Calculated properties

At the r2SCAN meta-GGA level, Ti3CSb in Cmcm (remark: metallic, and in good metals electrons carry most of the heat) shows a bulk over shear modulus of 1.94, a longitudinal sound speed of 6.34 km/s, a transverse sound speed of 3.50 km/s, a mean sound speed of 3.90 km/s, a Debye temperature of 468 K and a minimum lattice thermal conductivity of 1.2 W/(m K). According to r2SCAN meta-GGA, SrCuN in C2/c, #15 has an electrons per atom (filled shells, Cu 3d) of 9.5, a band centre from the valence band top (filled shells, Cu 3d) of -2.89 eV, an electrons per atom (filled shells, N 2p) of 4.7 and a band centre from the valence band top (filled shells, N 2p) of -2.69 eV. At the r2SCAN meta-GGA level, La4ZnIn in C2/m, #12 shows a quadrupole coupling size (In) of 87.4 MHz and a highest NQR line (In) of 14.5 MHz. At the r2SCAN+rVV10 level, CsKSnSeS2 in C2/m, #12 shows a mean electron mass of 0.65 electron masses. At the r2SCAN meta-GGA level, Co2Pd2Pt in Immm shows a permittivity at 633 nm (ε1) of -12 and a permittivity at 633 nm (ε2) of 24. At the r2SCAN meta-GGA level, PdPt2Au in R-3m, #166 shows a magnetisation of 0.15 T and a spin polarisation at Fermi level of -38 %. At the r2SCAN meta-GGA level, Ir-193 Moessbauer spectrometry of La2RhIr4Ge3 in P-4m2, #115 shows a mean isomer shift against Ir metal of 0.11 mm/s. At the r2SCAN meta-GGA level, Pd6PtAu in C2/m shows an energy of formation of -0.03 eV per atom. At the r2SCAN meta-GGA level, Ni10SnP3 in P-3m1, #164 shows a mean Bader basin volume (Ni) of 10.6 Å³, a mean Bader basin volume (Sn) of 15.8 Å³ and a mean Bader basin volume (P) of 12.4 Å³. At the r2SCAN meta-GGA level, Li2BaBe4O6 in P4/ncc shows an electron mass (in the ab plane) of 1.2 m_e and an electron mass (along c) of 4.1 m_e. At the r2SCAN meta-GGA level, the 119Sn Mössbauer spectrum of LiPd2Sn2 in P-3m1 shows an isomer shift against CaSnO3 or SnO2 (Sn) of 1.79 mm/s, a quadrupole splitting (Sn) of 1.12 mm/s, a field gradient Vzz (Sn) of -13.5 ×10²¹ V/m² and a field gradient's asymmetry (Sn) of 0.00. According to r2SCAN+rVV10, CsCaNpCl6 in P-31c, #163 has an energy of formation of -2.53 eV per atom.